At the HSE06 on r²SCAN geometries level, the P63mc phase of ZnO incorporating 1.2×10²¹ Pb atoms per cm³ in place of 2.78% of its Zn atoms (periodic array of neutral dopants, at the undoped r2SCAN lattice, no spin-orbit coupling) (remark: not checked against measurements) shows a calculated average energy of the Pb s in-gap band measured from the valence-band maximum of 1.00 eV, a calculated minimum energy of the Pb s in-gap band above the VBM of 0.85 eV, a calculated upper edge of the Pb s impurity band in the gap, above the VBM of 1.05 eV, a f_occ of the Pb s in-gap level of 100 % and a fraction of the Pb s level in the band gap residing on Pb of 27 %.